{"compound": "Ge–H bond oxidation in GeH(GeH₃)₂-H (germanium cluster model) by aqueous H₂O₂", "system": "4 extra explicit waters, c(etchant) = 1 mol/L, oxidation in one step", "method": "r2SCAN-D4/SMD//B3LYP-D4", "remark": "this method missed its lab check; the change with temperature is unreliable; B3LYP-D4 and ωB97M-V disagree, so the saddle may be misplaced; ωB97M-V's barriers for Ge and SiGe are far above those from measured etch rates", "log10 of the reaction rate per bond in 1/s from the Eyring equation at 80 °C with 1 M etchant": -1.6}
{"compound": "In-Ga-Zn oxide (amorphous, 1:4:1 metal atomic ratio)", "system": "O atom (bonded to 4 Ga; 2.84 Å from the defect) at interstitial H (charge -1; as a hydroxyl; nearest metals Ga at 2.6 Å, In at 2.7 Å, In at 2.8 Å, In at 2.9 Å and Zn at 2.9 Å)", "method": "HSE06 on r2SCAN geometries", "remark": "such values missed their lab check; a learned potential made the glass; metals trap two of the electrons, and in HSE06 such forms are almost never as stable as charge +1; includes a lasting rearrangement of the glass", "oxygen-17 quadrupolar coupling C_Q [MHz]": 4.24}
{"compound": "gaseous GeCl(OH)3", "system": "name: chlorotrihydroxygermane", "method": "ωB97M-V without VV10//ωB97X-D3(BJ)", "remark": "not checked against measurements", "α_iso (static, electronic) [Å3]": 8.19}
{"compound": "NEt3 adsorbed on bare RuO2(110)", "system": "coverage 0.85 per nm², intact", "method": "r2SCAN+rVV10", "remark": "the slab's magnetism is unchecked; the slab's magnetism is probably much exaggerated", "shortest N_ads–Ru_surf bond distance [Å]": 2.40, "maximum change in C–N bond length upon adsorption [Å]": 0.045, "maximum change in C–H bond length upon adsorption [Å]": 0.016}
{"compound": "wurtzite AlN doped with Zr (18.8% of cation sites), charge-compensated by cation vacancies (6.25% of cation sites)", "system": "zero stress, single Al₃₆Zr₉N₄₈ SQS, homogeneous polarization switching via the nonpolar h-BN-like phase", "method": "r²SCAN", "remark": "not checked against measurements", "energy barrier to polarisation reversal, ΔE_b [meV per formula unit]": 119.9, "ΔE between final and initial polarization states, E_final − E_initial, with dopants kept on their original sites [meV per formula unit]": 5.6, "switched charge density along c divided by two (P_s) [μC cm⁻²]": 109.5}
{"compound": "clean W(110)", "system": "bis(ethylcyclopentadienyl)ruthenium adsorbed on a full inhibitor layer of bis(dimethylamino)dimethylsilane (bound by SiMe2(NMe2)2 → SiC4H12N* + C2H6N*; 1.3 per nm²), 1.48 nm² supercell", "method": "optB88-vdW//r2SCAN+rVV10", "remark": "not checked against measurements", "adsorption energy for molecular (undissociated) adsorption, negative if favorable [eV]": -0.90}
{"compound": "antipolar o-HfO₂ (100) film (Pbca, freestanding, 6 cation layers thick)", "system": "indexing cell: 10.0 × 5.2 × 5.0 Å, surface substitution: O → 2 F, count on each face: 2 per 26 Å² cell", "method": "r2SCAN+rVV10", "remark": "not checked against measurements; the k-mesh can miss a band edge", "mean IE of the two faces [eV]": 7.58, "electron affinity χ (two-surface average) [eV]": 2.95, "calculated energy gap (counting any surface states) [eV]": 4.63}
{"compound": "hexagonal wurtzite Al₀.₇₅Sc₀.₂₅N with a cation-site Hf fraction of 2.08% and an anion-site C fraction of 2.08%", "system": "zero stress, one Al₃₅Sc₁₂HfCN₄₇ special quasirandom structure (SQS)", "method": "r²SCAN", "clamped static relative permittivity perpendicular to the c axis": 9.22, "static relative permittivity ε_r along c at constant strain": 12.79}
{"compound": "a-Ta₂O₅ slab with 4.7 surface OH per nm²", "system": "tricarbonyl(trimethylenemethane)ruthenium adsorbed on a full inhibitor layer of acetylacetone (enol) (bound by Hacac + OH* → C5H7O2* + H2O; 3.1 per nm²), less one molecule per cell,, 1.27 nm² slab cell, gas phase at 10 Pa", "method": "transition-state theory on optB88-vdW//r2SCAN+rVV10", "remark": "not checked against measurements; one patch of a glass that a learned potential made; the slab has a lower form; with estimated vibrations", "log10 of the equilibrium site occupancy (fraction of sites) by the intact molecule at 250 °C, neglecting reactions": -4.1}
{"compound": "ZnO", "system": "C-on-O substitution (C_{O}), charge q = 0, 2S = 2, n_def = 1×10²⁰ cm⁻³, T = 300 K, BTE-RTA", "method": "HSE06 (partly with r2SCAN force constants) + T-matrix and Boltzmann transport", "remark": "the same calculation in r2SCAN missed its lab check; leaves out scattering by the defect's spin or reorientation; the change in the bonds probably reaches beyond the atoms calculated; from a small supercell, whose images affect the defect strongly", "50% accumulation frequency of the lattice thermal conductivity [THz]": 2.5, "mean free path below which phonons carry 50% of the heat [nm]": 58}
{"compound": "gaseous RhF⁺", "system": "quartet, cation of: rhodium monofluoride", "method": "ωB97X-D3(BJ)", "Rh–F interatomic distance [Å]": 1.812}
{"compound": "two-atom system of uncharged Ag and Ta in free space", "system": "lowest-energy spin-unrestricted solution found", "method": "scalar-relativistic LDA", "remark": "unlike r2SCAN's", "difference between the numbers of majority- and minority-spin electrons at 0.7 Å": 4}
{"compound": "amorphous Ga-Zn oxide (Ga:Zn = 1:2)", "system": "Zn atom (bonded to 4 O; 2.79 Å from the defect) at interstitial H (charge -1; as H on metal; nearest metals Zn at 1.6 Å, Zn at 1.6 Å, Zn at 2.6 Å, Zn at 2.8 Å and Zn at 3.5 Å)", "method": "r²SCAN", "remark": "not checked against measurements; a learned potential made the glass; usually not the lowest form at this charge; includes a lasting rearrangement of the glass; without the cell's charged background, about 0.2 eV higher per unit of positive charge; with the core hole its sign may differ", "initial-state chemical shift of the Zn 1s binding energy from its mean in the defect-free film [eV]": -0.07, "Zn 1s binding energy shift without final-state effects, relative to the same atom in the absence of the defect [eV]": -0.04}
{"compound": "orthorhombic GeSe", "system": "Si-on-Ge substitution (Si_{Ge})", "method": "DD-RSH-CAM", "single stable charge state of the dopant [e]": 0.00}
{"compound": "amorphous Ga-Zn-O with Ga:Zn = 1:5", "system": "Zn atom (neighbours O at 1.92, 2.04, 2.05 and 2.07 Å; nearest metal Zn at 2.84 Å; 3.98 Å from the defect) at an O vacancy (charge +1; the missing O was bonded to 1 Ga and 2 Zn; nearest metals Zn at 1.7 Å, Zn at 1.8 Å, Ga at 2.5 Å, Zn at 2.7 Å and Zn at 2.8 Å)", "method": "HSE06 on r2SCAN geometries", "remark": "not checked against measurements; a learned potential made the glass; the isotropic part lacks core polarization; this form is never the stable one in HSE06", "isotropic ⁶⁷Zn hyperfine coupling constant [MHz]": 9.4, "principal value of A(⁶⁷Zn) with the smallest magnitude [MHz]": 9.1, "intermediate-magnitude principal value of the ⁶⁷Zn hyperfine tensor [MHz]": 9.4, "largest-magnitude ⁶⁷Zn A-tensor principal component [MHz]": 9.7}
{"compound": "substitutional nitrogen impurity (N_O) in amorphous InGaZnO₄ prepared by melt quenching at 3 K/ps", "system": "original local environment of the O site: 1 Ga at 1.85 Å, 1 Zn at 1.96 Å, 2 In at 2.16 and 2.38 Å", "method": "HISS", "remark": "a learned potential made the glass; not checked against measurements, and a related check on crystals missed; one site in one model", "E_CBM - E(+1/−1) [eV]": 1.70, "E(+1/−1) - E_VBM [eV]": 1.80}
{"compound": "amorphous In-Zn-O with In:Zn = 2:1", "system": "hydroxyl's O at interstitial H (charge -1; with two electrons trapped on metals)", "method": "r2SCAN ΔSCF", "remark": "a learned potential made the glass; most sites may ionize in a larger cell; some sites aren't minima in HSE06; most sites include a lasting rearrangement of the glass; most sites are probably less stable than at charge +1", "1σ scatter in ΔE_B(O 1s) over 8 sites [eV]": 0.32}
{"compound": "amorphous In-Ga-O with In:Ga = 1:5", "system": "H on metal at interstitial H (charge -1)", "method": "LAK on r2SCAN geometries", "remark": "such values missed their lab check, which had only other elements; a learned potential made the glass; some sites include a lasting rearrangement of the glass; most sites probably have a lower form", "absolute ²H quadrupole coupling constant C_Q, averaged over 8 sites [MHz]": 0.065, "lowest absolute value of C_Q(²H) across 8 sites [MHz]": 0.042, "largest absolute ²H quadrupole coupling constant C_Q among 8 sites [MHz]": 0.089, "1σ variation over 8 sites in the unsigned ²H NMR quadrupolar coupling C_Q [MHz]": 0.017}
{"compound": "AlN", "system": "vacancy–O complex (V_{N}–O_{N}), minimum-energy configuration at every charge state", "method": "HSE06", "remark": "not checked against measurements", "ΔE_f (q = 0) at a hydrostatic volume change ΔV/V_0 = -1.5% [meV]": -9, "ΔE_f (q = 0) at a hydrostatic volume change ΔV/V_0 = +1.5% [meV]": -2, "formation energy at -2% (001) biaxial strain relative to the unstrained crystal, q = 0 [meV]": -218, "change in defect formation energy at -1% strain under uniaxial stress along [100] for charge state 0, most favorable orientation [meV]": -85, "change in defect formation energy at +1% strain under uniaxial stress along [100] for charge state 0, most favorable orientation [meV]": -41}
{"compound": "gaseous SOCl", "system": "name: chlorooxosulfur", "method": "ωB97X-D3(BJ)", "S partial atomic charge (Hirshfeld) [e]": 0.31, "O partial atomic charge (Hirshfeld) [e]": -0.24, "Cl partial atomic charge (Hirshfeld) [e]": -0.07, "net Hirshfeld spin population at the S site": 0.55, "net Hirshfeld spin population at the O site": 0.37, "net Hirshfeld spin population at the Cl site": 0.08}
{"compound": "clean TiN(100)", "system": "reaction MoCl5 → MoCl4* + Cl* at a full inhibitor layer of bis(dimethylamino)dimethylsilane (bound by SiMe2(NMe2)2 → SiC4H12N* + C2H6N*; 1.1 per nm²), 1.78 nm² supercell", "method": "r2SCAN+rVV10", "remark": "not checked against measurements; from a constrained structure, not a true saddle; other bonds change too", "TS energy relative to separated reactants [eV]": -4.56, "activation energy E_a referenced to the adsorbed state [eV]": 0.06, "E_TS(inhibited) − E_TS(uninhibited), each at its best site [eV]": 1.07}
{"compound": "GaN", "system": "N–Al complex (Nᵢ–Al_{Ga}), charge 0, spin 1/2, about C1 symmetry, nucleus: Ga with 4 N at 1.91 to 1.95 Å, 2.49 Å from the atom with the most spin", "method": "PBEsol on HSE06 geometries", "remark": "the isotropic part lacks core polarization", "⁶⁹Ga isotropic hyperfine coupling [MHz]": 197, "dipolar hyperfine coupling T(⁶⁹Ga) (A∥ = A_iso + 2T) [MHz]": 21.0}
{"compound": "OH-terminated 4H-SiC(0001) (one OH per surface Si atom)", "system": "reaction O-H* + Ru(tmm)(CO)3 → O-Ru(CO)3(tmm·H)* (Ru(tmm)(CO)3 = tricarbonyl(trimethylenemethane)ruthenium), 0.98 nm² slab cell, gas phase at 10 Pa", "method": "transition-state theory on HSE06-D3(BJ)//r2SCAN+rVV10", "remark": "r2SCAN+rVV10 missed its lab check on sticking probabilities; on the hexagonally stacked one of this polytype's two terraces; the product can fall back, so it assumes a further step that takes 1 s; with estimated vibrations", "lg(r_net / s⁻¹) per site, competing pathways excluded, T = 150 °C": -21.9, "lg(r_net / s⁻¹) per site, competing pathways excluded, T = 250 °C": -20.2, "lg(r_net / s⁻¹) per site, competing pathways excluded, T = 350 °C": -19.0, "lg(r_net / s⁻¹) per site, competing pathways excluded, T = 450 °C": -18.1}
{"compound": "H-terminated Si(100)-(2×1), one H per surface dimer atom", "system": "reaction Si-H* + Si(nPr)(OMe)3 → Si-OMe* + SiH(nPr)(OMe)2 (Si(nPr)(OMe)3 = trimethoxy(propyl)silane), 1.18 nm² supercell", "method": "rev-vdW-DF2//r2SCAN+rVV10", "remark": "not checked against measurements", "reaction energy from the separated reactants to the adsorbed products [eV]": -0.13, "E(separated products) − E(separated reactants) [eV]": 0.27, "E_des of the gaseous product [eV]": 0.40}
{"compound": "CH₃O adsorbate on Pt(111)", "method": "r2SCAN+rVV10//rev-vdW-DF2", "remark": "the same calculation in rev-vdW-DF2 missed its lab check", "reaction energy to form it from the gases CH₄, H₂O and H₂ [eV]": 1.42}
{"compound": "dissociative electron capture by gaseous NbF₂Cl₂ to give NbF₂Cl + Cl⁻", "method": "r2SCAN-D4//ωB97X-D3(BJ)", "remark": "not checked against measurements", "thermodynamic threshold (T = 0 K) [eV]": 0.66}
{"compound": "rupture of the Si–N bond of Si(NH₂)₃-N(SiH₃)₂ (a molecular model of silicon nitride) by the OH⁻ anion together with the N(CH₃)₄⁺ cation in water", "system": "microsolvated by 3 additional H2O, c(preassociated etchant) = 1 mol/L, associative path", "method": "LC-ωPBE-D3(BJ)/SMD//B3LYP-D4", "remark": "this method missed its lab check; the change with temperature is unreliable; ωB97M-V's Si-N barriers are far below those from measured etch rates", "log10 of the Eyring rate constant per bond (s⁻¹) at 80 °C and 1 M preassociated etchant": 1.5}
{"compound": "gas-phase reaction SnCl3(OMe) → SnCl3 + OMe", "method": "ωB97M-V//PBE0-D3(BJ)", "remark": "not checked against measurements", "bond dissociation enthalpy at 298 K [kJ/mol]": 293.9, "Δ_rG (298 K, 1 bar) [kJ/mol]": 245, "Δ_rG (500 K, 1 bar) [kJ/mol]": 210, "Δ_rG (700 K, 1 bar) [kJ/mol]": 176}
{"compound": "Ca-doped zincblende AlN (18.8% cation substitution) with charge-compensating vacancies on 6.25% of the N sites", "system": "zero stress, one Al₃₉Ca₉N₄₅ special quasirandom structure (SQS)", "method": "r2SCAN+rVV10", "remark": "the same calculation in HSE06 missed its lab check", "calculated energy gap (counting any defect levels) [eV]": 1.51}
{"compound": "perovskite SrTiO₃ with 4 Sr replaced by Ca in a supercell of 8 formula units", "system": "(001) layer, ε_biaxial = -1%, one quasi-random configuration, SG Pm, pseudocubic setting with a ≤ b", "method": "PBEsol", "remark": "not checked against measurements; the perovskite cell's tilts and polarity may come from its cation order; for one orientation of the dopants; the cell is polar, so this may be a frozen ferroelectric's response; omits the quantum motion that keeps real SrTiO3 non-polar; includes local shifts around the defects", "ionic polarisation (point-charge model, formal valences) [μC cm⁻²]": 18.6}
{"compound": "Ir(111), with a quarter layer of O in fcc hollows (2×2)", "system": "Zr atom (bonded to 4 Cl, and to O and Ir of the surface) of intact adsorbed ZrCl4, coverage 0.98 per nm²", "method": "r2SCAN+rVV10", "minimum Zr–Cl bond length [Å]": 2.33, "longest Zr–Cl bond [Å]": 2.57, "d(Zr–O_surf) [Å]": 2.16, "d(Zr–Ir_surf) [Å]": 2.80, "height above the topmost non-hydrogen atom of the adsorbate-free surface [Å]": 1.6}
{"compound": "threefold-coordinated Ga with a dangling bond, bonded to two As and one O, near the interface of Al₂O₃ on the cation-terminated In₀.₅Ga₀.₅As(001) surface", "system": "depth 0.3 Å in In₀.₅Ga₀.₅As from interface 2, between its lower cation-terminated (001) face and Al₂O₃", "method": "HISS", "remark": "one site in one model; one charge is only metastable; its depth differs with its charge; the same calculation in HSE06 failed its lab check on Si and SiC", "E(+1/-1) − E_V, with E_V of In₀.₅Ga₀.₅As [eV]": 1.29, "E(0/-1) − E_V, with E_V of In₀.₅Ga₀.₅As [eV]": 1.18}